Simulation summary

We ran r2SCAN meta-GGA on monoclinic Ni7Pd2B8 in C2/m and found that its total magnetic moment per atom is 0.00 μB per atom.
When Ti5O9 in Cm is calculated with r2SCAN meta-GGA (remark: the magnetic order is undecided), the total magnetic moment per atom is 0.14 μB per atom.
When orthorhombic Pb16PdZr4Ti11O48 in Fmm2 is calculated with r²SCANh, the total magnetic moment per atom is 0.00 μB per atom.
When monoclinic Rb7Ce4GdS12 in P2/m is calculated with r²SCANh (remark: the magnetic order is undecided), the total magnetic moment per atom is 0.38 μB per atom.
When monoclinic GaAlIr2Te8 in P2 is calculated with r²SCAN+D4, the total magnetic moment per atom is 0.00 μB per atom.
When rhombohedral LiTaB3 in R-3m is calculated with r²SCAN+rVV10, the total magnetic moment per atom is 0.00 μB per atom.
When orthorhombic Ti2Nb2Re2HgBi in Pmma is calculated with r2SCAN meta-GGA, the total magnetic moment per atom is 0.00 μB per atom.
When monoclinic Hg3(HF)2(OH)3F3 in P21 is calculated with r²SCAN+rVV10, the total magnetic moment per atom is 0.00 μB per atom.
When triclinic MgSn2F9 in P-1 is calculated with r2SCAN meta-GGA, the total magnetic moment per atom is 0.00 μB per atom.
We ran r2SCAN meta-GGA on monoclinic La2CrRuO6 in P21/c and found that its total magnetic moment per atom is 0.20 μB per atom.
When triclinic Ni8CrNb15O48 in P1 is calculated with r²SCAN+U (remark: the magnetic order is undecided), the total magnetic moment per atom is 0.24 μB per atom.
We ran HSEsol on cubic Mg12Zn3GeSe16 in I-43m and found that its total magnetic moment per atom is 0.00 μB per atom.